Computed values

W in Pm-3n, interstitial H, most stable site, H next to 4 W by DFT (r2SCAN) → shortest H-W distance 1.88 Å, distance of H from the nearest ideal W site 1.82 Å